{"compound": "Mo3Ni2", "space_group": "C2/m", "method": "AM05", "remark": "doubtful: it includes the strain energy of another functional's geometry", "E_f [eV atom⁻¹]": -0.02}
{"compound": "hexagonal TiPdGe", "space_group": "P-62m", "method": "LDA", "E_f [eV atom⁻¹]": -0.76}